CH$_2$CHCHC* → CHCHCHC* + H*, Al/Cu-terminated η2-CuAl(001), axes b < c < a; r2SCAN+rVV10//rev-vdW-DF2 (remark: the same calculation in rev-vdW-DF2 missed its lab check); activation energy from the adsorbed reactant: 1.05 eV
bare Si$_{0.5}$Ge$_{0.5}$(100) in the p(2×2) buckled-dimer reconstruction, C atom (in CO; bonded to O, and to Si of the surface) of reacted Mo(CO)6 (split into C5MoO5 (on Ge and Si) and CO (on Si)), surface concentration Γ = 0.82 nm⁻²; PBEsol ΔSCF on r2SCAN+rVV10 geometries (remark: not checked against measurements; one random arrangement of the alloy; other products may be lower; less sure, as electrons probably drifted into a level that the hole pulls down); core-electron binding-energy shift of C 1s relative to C bonded to O and Mo in molybdenum hexacarbonyl vapour: -1.99 eV